Computed values

We ran PBE on the (010) surface of In₂GaPSb₂ in #44 (6.7 Å thick film) and found that its mean distance to the nearest neighbour is 2.655 Å, its distance between the film's outermost nuclei is 4.890 Å and its shortest distance between two atoms is 2.602 Å.
We ran PBEsol on a thin (001)-oriented layer of nickel monoboride (thickness ~9 Å, C replacing the outermost B atoms) and found that its mean distance to the nearest neighbour is 1.879 Å, its height between the outermost atoms is 7.244 Å and its distance from a replaced site to the nearest atom of the rest of the film is 1.627 Å.